Crystal; Symmetry; System; Functional; Remark; Result; experiment
orthorhombic Ca-Li-Au-Al compound CaLiAuAl; Cmc2_1; on the lattice of CaMgAuAl; HSEsol; -; computed bandgap 0.0 eV; -
monoclinic Mg3ZnO4 (magnesium zinc oxide); Pm; -; BLYP; -; computed lowest direct bandgap 2.615 eV; -
tetragonal Cs1 H2 I4 Rb1; I422; -; r2SCAN; -; atomic volume 41 Å3/atom; -
AlNb4; C2/m; -; PET-OMat-S (machine-learned potential); without LO-TO splitting; highest Γ-point phonon frequency 275 cm-1; -
GaAl2P3; Imm2; +2% uniaxial strain along [100], other dimensions held; PBEsol; -; "energy relative to the unstrained structure 3.830 meV atom⁻¹; uniaxial stress σ (positive in tension) 3.056 GPa"; -
AlGa3N3Sb; Cm; -; optB88-vdW; doubtful: it includes the strain energy of another functional's geometry; formation energy -0.3 eV per atom; -
rock-salt ZnS; Fm-3m; -; r2SCAN; doubtful: the gap is so narrow that the bands may be crossed or inverted; computed bandgap 0.1 eV; ZnS (phase not stated): band gap = 3.6 eV (bulk)
Ga6PAs4Sb; Pmm2; -; LDA; doubtful: the gap is so narrow that the bands may be crossed or inverted; computed lowest direct bandgap 0.105 eV; -
hexagonal KLuO2 (potassium lutetium oxide); P6_3/mmc; -; r2SCAN+D3(BJ)-ATM; doubtful; electron effective mass 0.42 m0; -
Mg2GaSn; I4/mmm; -; HSE06; without LO-TO splitting; highest Γ-point phonon frequency 224 cm-1; -
trigonal Ge1 S3 Te1 Zr1; P3m1; on the lattice of ZrSnS3Te; rVV10; -; wavenumber of the lowest-lying optical phonon at the Brillouin zone centre (negative if imaginary) 20.71 cm-1; -
tetragonal Sc2TiGaC (scandium titanium gallium carbide); P4/mmm; -; PET-OMat-S (machine-learned potential); -; "single-crystal elastic constant C44 84.67 GPa; Poisson's ratio (Voigt–Reuss–Hill average) 0.188; longitudinal wave speed cL in a polycrystal 7.284 km/s; S-wave velocity of the polycrystalline material 4.514 km/s; Debye temperature from elastic constants 579.4 K"; -